Calculated properties

amorphous SiO_x (x = 1.5) in a supercell of composition Si₄₄O₆₆, one NH3 molecule / r²SCAN+rVV10 (remark: not checked against measurements; the glass is a bond-switching model) / solution energy at the lowest site (from the free gas, negative if bound, median over 5 cells) -0.69 eV / solution energy at the lowest site with zero-point energy (from the free gas, negative if bound, median over 5 cells) -0.56 eV
amorphous GeSe2, one N2 molecule / rev-vdW-DF2 on r²SCAN+rVV10 geometries (remark: not checked against measurements; a learned potential made the glass; in some cells counted from a lower form of the glass) / solution energy at the lowest site (from the free gas, negative if bound, median over 5 cells) -0.19 eV
amorphous-phase MgAl₂O₄, one triplet O2 molecule / rev-vdW-DF2 on r²SCAN+rVV10 geometries (remark: not checked against measurements; a learned potential made the glass; the search can miss sites where the gas takes an electron or reacts; in some cells the gas is partly an ion, which semilocal DFT favours) / solution energy at the lowest site (from the free gas, negative if bound, median over 5 cells) 0.72 eV
borosilicate glass with four B to 15 Si (modelled as Si30B8O72), one H2O molecule / rev-vdW-DF2 on r²SCAN+rVV10 geometries (remark: not checked against measurements; the glass is a bond-switching model) / solution energy at the lowest site (from the free gas, negative if bound, median over 5 cells) -0.51 eV
amorphous-phase Al₂O₃, one triplet O2 molecule / rev-vdW-DF2 on r²SCAN+rVV10 geometries (remark: not checked against measurements; a learned potential made the glass; the search can miss sites where the gas takes an electron or reacts) / solution energy at the lowest site (from the free gas, negative if bound, median over 5 cells) 0.64 eV
amorphous TiO2, one triplet O2 molecule / PBE0-D3(BJ) on r²SCAN+rVV10 geometries (remark: not checked against measurements; a learned potential made the glass; the search can miss sites where the gas takes an electron or reacts) / solution energy at the lowest site (from the free gas, negative if bound, median over 5 cells) 0.97 eV
amorphous-phase Ga₂O₃, one N2 molecule / rev-vdW-DF2 on r²SCAN+rVV10 geometries (remark: not checked against measurements; a learned potential made the glass) / solution energy at the lowest site (from the free gas, negative if bound, median over 5 cells) 1.12 eV
amorphous-phase CaMgSi₂O₆, one triplet O2 molecule / r²SCAN on r²SCAN+rVV10 geometries (remark: not checked against measurements; a learned potential made the glass; the search can miss sites where the gas takes an electron or reacts) / solution energy at the lowest site (from the free gas, negative if bound, median over 5 cells) 0.52 eV
amorphous-phase HfAl₂O₅, one Ar atom / PBE0-D3(BJ) on r²SCAN+rVV10 geometries (remark: not checked against measurements; a learned potential made the glass; in some cells counted from a lower form of the glass) / solution energy at the lowest site (from the free gas, negative if bound, median over 5 cells) 1.51 eV